Computed values

crystal, space group, case, theory, remark, CBM effective mass [m_e]
InGaS3, Cmc21, +0.5% uniaxial strain along [001], r²SCAN+D3(BJ), -, 0.24
chalcopyrite magnesium silicon nitride, -, -, LAK, -, 0.43
C20H10Cl8O4, P-1, -, TASK, doubtful, 2.49
BaSrSn4O6, Amm2, -, optB88-vdW, -, 0.21
Li3UO4, P2/c, -, HSE06 hybrid DFT, doubtful, 6.28
C14H18Br2At2N2, P-1, +0.75% uniaxial strain along [100], HSE06 hybrid DFT, doubtful, 2.77
strontium nickel tungstate (Sr2NiWO6), I4/m, -2% uniaxial strain along [001], vdW-DF-cx, doubtful, 0.73
LaY4AlO9, Cm, -, TASK, -, 1.31
Cd3Be2STe4, Cm, -, DFT-LDA, -, 0.13
chlorotrifluoromethane (CClF3), Cmc21, at 3 GPa, PBEsol+D3(BJ), -, 2.13
sulfur dioxide (SO2), Aea2, at 1 GPa, rev-vdW-DF2, -, 2.16
Li2GeO3, Imm2, -, r²SCAN+D3(BJ)-ATM, -, 0.48
C14H24Sn2, C2/m, on the lattice of C14H24Ge2, rVV10, doubtful, 1.92
C50H48N6S2, P-1, -, DFT-LDA, -, 2.13
TaReTe4, Pmma, -, TASK, -, 1.17
Sn4TiS4Se6, P3m1, -, r²SCAN+D3(BJ), doubtful, 0.93
strontium orthovanadate (Sr3V2O8), R-3m, +1.5% biaxial strain in the (0001) plane, r2SCAN meta-GGA, -, 2.22
Ag2MgSiTe4, I-4, -, r2SCAN meta-GGA, -, 0.15
K6ZnCdH10, I-42m, +2% biaxial strain in the (001) plane, GGA-PBEsol, -, 0.61
Ga2Al2As3Sb, P3m1, -, HSE06 hybrid DFT, -, 0.10
BaSr3SeTe3, Amm2, +1% biaxial strain in the (010) plane, GLLB-SC, doubtful, 0.39
C4H6N4O3S2, P-1, at 6 GPa, HSE06+D3(BJ), -, 2.09
2H β-CuCNS, -, -4.5% uniaxial strain along [11-20], r2SCAN meta-GGA, -, 0.75
C10H4F2O2S, Pnma, -, HSE06+D3, -, 2.61
BaSrSTe, R3m, -, DFT-LDA, -, 0.40
Au2CdGeS3Se, Cm, -, HSEsol, -, 0.24
TiSnPtS6, R3, -1% biaxial strain in the (0001) plane, r²SCAN+D3(BJ), -, 1.25
P4Se2S3, C2/c, -, rev-vdW-DF2, -, 0.52
ordered GeSe0.5Te0.5, Pmn21, +1.2% biaxial strain in the (010) plane, rev-vdW-DF2, doubtful, 0.27
Sn2MgO3, Pmn21, -, LAK, -, 0.45
Y2NiZnO6, R-3, on the lattice of Y2PdZnO6, r2SCAN meta-GGA, -, 2.26
Al2GeSe, I-42d, -0.8% biaxial strain in the (001) plane, HSE06 hybrid DFT, -, 0.33